Simulation summary

Task: estimate the PBEsol result for neutral antisite aluminum on the scandium sublattice in ScAuAl [P-62c, No. 190] (36-site supercell, all Δμ = 0 relative to the elemental phases).
Answer: ΔEf 1.3 eV

Task: estimate the HSE06 result for the (100) face of GeSc2Te4 [I-4m2, No. 119] (d_slab = 11.6 Å).
Answer: EA 4.0 eV